DFT results

We ran r2SCAN meta-GGA on cubic Zr4Pt2N (Fd-3m) and found that its rms displacement along one axis at 0 K (Zr) is 0.035 Å, its rms displacement along one axis at 0 K (Pt) is 0.032 Å and its rms displacement along one axis at 0 K (N) is 0.054 Å.